Within DFT-PBEsol, CoAuAgIn (F-43m) (remark: not the ground state) is found to have an electronic density of states near the Fermi level (within about 0.2 eV) of 0.966 states/eV per atom, a ⟨v_F⟩ of 3.289 10⁵ m/s, a spin polarisation of the electronic states near the Fermi level of -56.95 % and a maximum site-projected spin moment of 0.938 Bohr magnetons. Within rev-vdW-DF2, Ni2AsI (R3m, rhombohedral) is found to have an electronic density of states near the Fermi level (within about 0.2 eV) of 1.110 states/eV per atom and a ⟨v_F⟩ of 2.612 10⁵ m/s.